At the HSE06 on r2SCAN geometries level, an O atom (bonded to 1 In, 1 Ga and 2 Zn; 3.35 Å from the defect) at an O vacancy (charge 0; the missing O was bonded to 1 In, 1 Ga and 1 Zn; nearest metals Ga at 1.6 Å, Zn at 1.6 Å, In at 1.9 Å, Ga at 3.5 Å and Ga at 3.6 Å) in amorphous InGaZnO4 (cooled at 3 K/ps) (remark: such values missed their lab check; a learned potential made the glass) shows a ¹⁷O quadrupolar coupling constant C_Q of 2.67 MHz.
At the HSE06 + transition-state theory with a kT/h prefactor level, a near-interface Si dangling bond with three Si back-bonds at HfO2/Si(001) (0.6 Å into the Si from interface 1, the upper (001) face of Si against HfO2, total charge +1, reaction: Si-H → bare Si + H in a nearby bond) (remark: one path at one site in one model; this method missed its lab check) shows a log10 of the ZPE-corrected reverse rate constant in s⁻¹ at 125 °C of 1.3 and a log10 of the ZPE-corrected reverse rate constant in s⁻¹ at 400 °C of 6.3.
At the DD-PBE0 on HSE06 geometries level, a C substitutional on O neighboring an Y substitutional on Zr in monoclinic ZrO2 (charge +2, spin 1/2, on the O site with 3 Zr at a mean 2.09 Å, about C1 symmetry, nucleus: Y with 6 O at 2.15 to 2.30 Å and 1 C at 2.67 Å, part of the defect, 2.67 Å from the atom with the most spin) (remark: the isotropic part lacks core polarization) shows an isotropic hyperfine constant a of yttrium-89 of 1.77 MHz and an axial component b of the ⁸⁹Y hyperfine tensor (where A∥ = a + 2b) of -0.23 MHz.
At the HSE06 on r2SCAN geometries level, an O atom (bonded to 2 Ga and 1 Zn; 2.80 Å from the defect) at an O vacancy holding two H (charge +2; as one H on metal and a hydroxyl; the missing O was bonded to 2 In, 1 Ga and 1 Zn; nearest metals Zn at 2.0 Å, In at 2.2 Å, In at 2.3 Å, Ga at 2.5 Å and In at 3.4 Å) in amorphous InGaZnO_x (In/Ga/Zn molar ratio 1/2/1) (remark: such values missed their lab check; a learned potential made the glass) shows a ¹⁷O quadrupolar coupling constant C_Q of 6.61 MHz.
According to CCSD(T)//ωB97X-D3(BJ), the gas-phase dissociation InMe2Ph → InMePh + CH3 (remark: not checked against measurements) has a bond dissociation energy at 0 K of 2.76 eV.
At the optB86b-vdW level, SnSSe (S/Sn/Se, bottom to top) atop monolayer HfSe2, AbC AcB stacking (sites lettered from the bottom, anions in capitals, strained to a common lattice) (remark: not checked against measurements; rough, as the gap is nearly or fully closed; sensitive to the choice of valence shells) shows an interlayer distance between facing atomic planes of 2.987 angstrom.
According to rev-vdW-DF2//r2SCAN+rVV10, the etch step *OH + *OH → *O + H2O(g) (H2O forming from OH and a neighbouring OH; once the site has reacted with 2 HBr) on pristine rutile SnO2(110) (1.29 nm² cell) (remark: not checked against measurements; sensitive to the slab's thickness; the initial surface may have a lower form) has a reaction barrier height of 2.14 eV and a reverse activation energy relative to the adsorbed products of 0.68 eV.
At the r2SCAN+rVV10 level, the band of the in-plane vibration of H bonded to three Ru (mixed with the bend of NH bonded to three Ru; 2 modes per cell) at the reacting site after the step NH2* → NH* + H* (earlier: NH2 is adsorbed alone) on clean Ru(0001) surface (1.0 nm² cell) (remark: not checked against measurements; the product may have lower forms) shows an I_IR per cell (E ⊥ surface) of 0.0 km/mol.
According to ωB97M-V/SMD//B3LYP-D4 with 12 explicit outer waters, the reaction of [Au(CH3N5)(OH)(H2O)2]²⁺ with CH2N5⁻ in water to give [Au(CH3N5)2(OH)2]⁺ and H2O (ligand, in any protonation state: 5-aminotetrazolate) (remark: this method missed its lab check; the method's mean absolute error on like measurements is 2.5 log units) has a log K for binding at 25 °C of 12.3 and a standard reaction free energy ΔG° at 25 °C of -70.4 kJ/mol.
According to PBEsol, cation–anion codoped Pca2₁ ZrO2 (Sc on 6.25% of cation sites, H on 3.12% of anion sites) (stress-free, one quasi-random Zr30Sc2O62H2 cell, lowest unconstrained path found for polarization reversal in 32 formula units) (remark: not checked against measurements; its saddle is one of uniform reversal) has an energy barrier to polarisation reversal, ΔE_b of 38.7 meV per formula unit.
At the binary-encounter-Bethe (BEB) theory on G0W0 levels//ωB97X-D3(BJ) level, gaseous Co(O2CH)2 (name: bis(formato)cobalt) (remark: not checked against measurements) shows a total EI cross section (100 eV) of 13.1 Å², a total EI cross section (200 eV) of 11.7 Å², a total EI cross section (500 eV) of 7.65 Å² and a total EI cross section (1000 eV) of 4.87 Å².
At the RPBE//rev-vdW-DF2 level, the reaction CoCp2(g) + CH3CH2OH(g) → Co(s) + 2 CpH(g) + CH3CHO(g) (remark: this method missed its lab check, putting depositions too far uphill) shows an E_elec(products) − E_elec(reactants) of 0.22 eV, a reaction free energy at 200 °C with each gas at 1 bar of -0.68 eV, a reaction free energy at 300 °C with each gas at 1 bar of -0.84 eV and a reaction free energy at 400 °C with each gas at 1 bar of -1.00 eV.
At the r2SCAN ΔSCF on r2SCAN+rVV10 geometries level, an F atom (in F5W; bonded to W; F-W 1.89 Å) of the adsorbed product of the step O-H* + WF6 → O-WF5* + HF on hydroxylated bixbyite In2O3(111), with 3.4 bridging OH per nm² (coverage 0.56 per nm²) (remark: not checked against measurements; the product may have lower forms) shows an initial-state contribution to the F 1s core-level shift relative to F bonded to W in gas-phase WF6 of -2.64 eV.
At the r2SCAN with half a core hole level, the mean spectrum of 8 random O atoms in amorphous InGaO_x (In/Ga = 1/2) (defect-free, quenched sample 1, 1 eV broadening, energy scale calibrated to ZnO's measured peak) (remark: such values missed their lab check; a learned potential made the glass) shows an onset energy of the oxygen K-edge NEXAFS spectrum at the 0.25 Mb level of 532.32 eV, a spectral centroid E_c of the oxygen K-edge absorption in the range 528 to 548 eV of 538.92 eV, an O K-edge NEXAFS peak position (1st of 2) of 535.0 eV and an energy of the 2nd of 2 peaks in the O K-edge XANES of 538.9 eV.
According to DD-PBE0 on HSE06 geometries, a Se substitutional on C in 4H-SiC (4H polytype, charge +1, spin 1/2, on the hexagonal site of C, about Cs symmetry, nucleus: Si with 4 C at 1.88 to 1.90 Å, 2.68 Å from the atom with the most spin) has a Voronoi spin population of the atom of 0.054 electrons.
According to TASK on r2SCAN geometries, cubic ZnS:Al (F-43m) with Al_Zn on 3.12% of Zn sites, 8.0×10²⁰ cm⁻³ (periodic array of neutral dopants, at the undoped r2SCAN lattice, no spin-orbit coupling) (remark: not checked against measurements) has a free electrons per dopant of 1.